First-principles data

Q: What does HISS give for a Mo interstitial defect in monoclinic HfO2 (total magnetic moment 1 μB for q = -3 and 0 μB for q = -4) (remark: one charge is never the lowest (negative U))?
A: The generalized coordinate change ΔQ, charge states -3/-4 is 6.11 amu^½ Å and the ΔR_max between charge states -3 and -4 is 0.39 Å.